Simulation summary

MEAM (force field) gives the (0001) rhombohedral FeCr3 surface (R-3m) (4.0 Å thick layer) a surface energy σ of 2.44 J/m². BEEF-vdW gives tetragonal Cu2STe (I-42d) a DOS near EF (about ±0.2 eV) of 0.759 states/eV per atom. DFT-HSE06 gives the (101) surface of rutile SnO2 (P42/mnm) (5.3 Å film) a ⟨dNN⟩ of 1.986 Å, a separation of the film's two opposite outermost atomic planes of 4.285 Å and a smallest interatomic separation of 1.955 Å. DFT (LDA) predicts that the neutral Br vacancy (VBr) (site 2 of 2) in hexagonal manganese dibromide (P6_3mc) (simulation box of 24 atoms) has a cell spin magnetic moment of 39 μB and a largest single-site spin moment (m_max) of 4.337 μB. DFT-r2SCAN predicts that the neutral O vacancy (VO) in cubic AlRuBa2O6 (Fm-3m) (simulation box of 30 atoms) (remark: not the ground state; doubtful: two programs disagree under PBEsol) has a cell spin magnetic moment of 9 μB and a largest single-site spin moment (m_max) of 2.389 μB. SevenNet-l3i5+D3(BJ) (machine-learned potential) gives a S atom occupying a Se lattice site (SSe) in orthorhombic Ba2SeTe (Pmmn) (1 out of 8) a substitutional energy of -0.20 eV. DFT-r2SCAN gives orthorhombic Ag8V5Ti (Amm2) (remark: doubtful) a mean separation ⟨d⟩ between vanadium and its 14 closest neighbors of 2.954 Å. MACE-MPA-0 (machine-learned potential) predicts that a neutral Sc-on-Ag antisite defect (ScAg) in tetragonal AgPtSc (P4/nmm) (supercell size: 24 atoms, reference: pure elements) has a formation enthalpy of 0.30 eV. DFT (LDA) predicts that tetragonal SnIr2U2 (P4/mbm) has a DOS near EF (about ±0.4 eV) of 2.261 states/eV per atom, a degree of spin polarisation around EF of 39.30 % and a largest single-site spin moment (m_max) of 0.792 μB. DFT-r2SCAN predicts that GaAl2BN4 (I-4) has a ΔHf of -1.12 eV/atom. mBJ predicts that LuSc3H4O4Se4 (Cm) (remark: doubtful) has a hole effective mass mh* harmonically averaged over directions of 0.777 m_e. DFT-HSE06 gives a Hf atom occupying a Ti lattice site (HfTi) in beta-dibarium titanate (1 out of 4) a computed largest Eg near the Fermi energy of 5.604 eV and a computed gap between the highest occupied and lowest unoccupied levels of 5.604 eV. DFT-HSE06 predicts that a Bi atom occupying a Pd lattice site (BiPd) (site 1 of 2) in tetragonal NiPd3Se4 (P4_2/m) (1 out of 12) has a DOS near EF (about ±0.4 eV) of 0.147 states/eV per atom. DFT-PBEsol predicts that the (11-20) trigonal HgCdTe2 surface (P3m1) (4.6 Å thick layer) has an E_vac − E_VBM of 5.33 eV. DFT-HSE06 predicts that the (001) surface of RuAsSe (P21/c) (5.7 Å film) (remark: doubtful: it includes the strain energy of another functional's geometry) has a surface energy σ of 0.92 J/m². DFT-HSE06 gives Ta substituting for Nb in NbMo7 (R-3m) (1 in 4) a substitutional energy of -0.14 eV. DFT-r2SCAN gives the (110) surface of LaYCu2 (Fm-3m) (12.4 Å film) a surface energy σ of 0.97 J/m². MACE-MPA-0 (machine-learned potential) predicts that a C atom occupying an O lattice site (CO) (site 3 of 3) in hexagonal Ta4SrO11 (P6_322) (1 out of 22) has a substitutional energy of 7.84 eV. DFT-HSE06 predicts that the (100) orthorhombic Ag5IrCa6 surface (Cmmm) (7.6 Å thick layer) has a computed Eg of 0.00 eV. r2SCAN+rVV10 predicts that Pb substituting for In in Cu6InO8 (Fm-3m) (1 in 4) has a substitutional energy of 1.92 eV. DFT-HSE06 gives a vanadium atom occupying a Hf lattice site in orthorhombic HfScLuO5 (Cmc2_1) (1 out of 4) a unit-cell edge length a of 3.940 Å, a b lattice parameter of 10.47 Å, a c-axis lattice parameter of 10.73 Å, a doped-site bond distance d_avg, averaged over the 6 nearest neighbours of 1.993 Å and a change in cell volume per atom of -2.085 %. DFT-r2SCAN predicts that the (11-20) rhombohedral Zn3Hg2SeTe4 surface (R3m) (8.7 Å thick layer) has an electron affinity of 4.00 eV. DFT-PBEsol gives a neutral C interstitial (C_i) in tetragonal ZnIr5W4 (P4/mmm) (supercell size: 40 atoms, reference: pure elements) (remark: doubtful) a formation enthalpy of 1.02 eV. DFT-r2SCAN predicts that a (001) film of calcium dioxide (ca. 14 Å thick, outermost calcium exchanged for magnesium) has a computed Eg^dir of 2.834 eV. HISS gives the (100) D022 Ni3Mo surface (5.3 Å thick layer) a DOS near EF (about ±0.2 eV) of 0.524 states/eV per atom. GAM predicts that hexagonal GaAgSc (P6_3/mmc) (remark: doubtful: it includes the strain energy of another functional's geometry) has a ΔHf of -0.24 eV/atom. DFT-PBEsol predicts that a Se atom occupying an As lattice site (SeAs) (site 1 of 2) in monoclinic Al5P2As3 (C2) (5.56% Se substitution) has a computed largest Eg near the Fermi energy of 1.316 eV and a computed gap between the highest occupied and lowest unoccupied levels of 0.000 eV. DFT-PBEsol gives a neutral native P interstitial (P_i) in orthorhombic Al4Ga4P5As3 (Pmm2) (supercell size: 32 atoms, reference: pure elements) (remark: doubtful) a formation enthalpy of 2.84 eV. DFT-PBEsol predicts that Sr3Pt (P6322) (remark: doubtful: the average over energy may be far from the value at the Fermi level itself, and can even change the other way) has a DOS near EF (about ±0.4 eV) of 0.613 states/eV per atom. rVV10 predicts that a sheet of GaSe2 (P-1) (4 layers) has a computed Eg^dir of 0.346 eV. DFT-PBEsol gives a (110) film of Co2PtAl3 (about 8 Å thick (on the ordered crystal's own axes)) a work function of 5.00 eV. DFT-HSE06 gives a Ge atom occupying a Si lattice site (GeSi) in orthorhombic Nb5Si2P (Fmmm) (1 out of 8) a DOS near EF (about ±0.4 eV) of 0.417 states/eV per atom.